First-principles data

amorphous Al2O3 with 7.2 OH/nm², bis(ethylcyclopentadienyl)ruthenium adsorbed on a full inhibitor layer of (dimethylamino)trimethylsilane (bound by SiMe3(NMe2) + H* → SiC3H9* + C2H7N; 2.7 per nm²), less one molecule per cell,, 1.11 nm² periodic slab model
functional: r2SCAN+rVV10
remark: one patch of a glass that a learned potential made; the slab has a lower form
d(H_ads–Al_surf), shortest: 2.68 angstrom
vertical distance of the precursor's Ru above the undisturbed layer's highest heavy atom: 0.0 angstrom
total Bader charge of the adsorbed molecule: 0.01 e